{"formula": "CO2 adsorbed on bare Mo(110)", "case": "coverage 0.89 per nm², intact", "xc": "r2SCAN+rVV10", "remark": "at best metastable, as a reacted form is lower in r2SCAN+rVV10", "shortest O(adsorbate)-Mo(surface) bond length [Å]": 2.15, "shortest C(adsorbate)-Mo(surface) bond length [Å]": 2.10, "largest C-O bond length change upon adsorption [Å]": 0.192}